Calculated properties

[LDA] an antiparallel bilayer of ZrS2 on GaSe in AbbA BaC stacking, sites lettered from the bottom, anions in capitals, strained to a common lattice (remark: not checked against measurements): valence-band maximum (VBM) vs. vacuum above the slab = -6.036 eV, CBM vs. vacuum (top surface) = -5.498 eV
[optB86b-vdW] AbA/BcB/CaC/AcA-stacked 4-layer MoSe₂, sites lettered from the bottom, anions in capitals (remark: not checked against measurements): valence-band maximum (VBM) vs. vacuum above the slab = -5.231 eV, CBM vs. vacuum (top surface) = -4.273 eV
[optB86b-vdW] a bilayer of H-WSTe (S-W-Te from the bottom) on WSe2 in AbA BcB stacking, sites lettered from the bottom, anions in capitals, strained to a common lattice (remark: not checked against measurements): valence-band maximum (VBM) vs. vacuum above the slab = -3.820 eV, CBM vs. vacuum (top surface) = -3.211 eV
[rev-vdW-DF2] a 5-layer stack of WSe2 in AbA CaC AcA CaC AcA stacking, sites lettered from the bottom, anions in capitals (remark: not checked against measurements): valence-band maximum (VBM) vs. vacuum above the slab = -5.090 eV, CBM vs. vacuum (top surface) = -4.058 eV